Calculated properties

BaSrTe2 (P4/mmm), (110) surface, 13.6 Å film / r2SCAN meta-GGA / surface energy σ 0.29 J/m2
ordered Ge2.5Si1.5C3 (Cm), phosphorus dopant on a germanium site (site 4 of 5), site fraction 1/15 / GFN1-xTB (tight binding) / density of states within about 0.4 eV of the Fermi energy 0.140 states/eV per atom
tetra-auricupride (AuCu), lead dopant on a gold site, site fraction 1/16 / r2SCAN meta-GGA / density of states within about 0.4 eV of the Fermi energy 0.271 states/eV per atom
VPd (P4/nmm), (001) surface, 17.8 Å film / DFT-LDA / vacuum work function 5.01 eV
rhombohedral perovskite KNbO3, lead dopant on a niobium site, site fraction 1/7 / MACE-MPA-0 (machine-learned potential) / ΔE_sub 7.62 eV
Ga2Al2N3P (Cmm2) / HSE06 hybrid DFT / computed largest E_g near the Fermi energy 0.833 eV / computed E_LUMO − E_HOMO 0.833 eV
Hf3PTe3 (P2_1/m), neutral native tellurium interstitial, 28-atom host supercell, chemical potentials taken from the elemental phases / BEEF-vdW (remark: doubtful: it includes the strain energy of another functional's geometry) / formation enthalpy 3.55 eV
ScTiMn4 (F-43m), neutral scandium on the titanium site, 24-atom host supercell, chemical potentials taken from the elemental phases / MACE-MPA-0 (machine-learned potential) / formation enthalpy 0.30 eV
Mg4Pd2Ag3 (P-3m1), Zn substituting for Mg (next to 7 Ag, 4 Mg and 3 Pd), 1 in 16 / DFT (PBEsol) / ΔE_sub 0.28 eV
BaAuAgGe2 (I-4m2) / DFT (PBEsol) (remark: without LO-TO splitting) / highest Γ-point phonon frequency 185 cm-1
CaYSc2Se4 (P2/m), Pb substituting for Ca, 1 in 4 / HSE06 hybrid DFT / density of states within about 0.4 eV of the Fermi energy 0.431 states/eV per atom
InAlBSb3 (Imm2), (010) surface, 8.3 Å film / v2-sregTM / vacuum work function 4.39 eV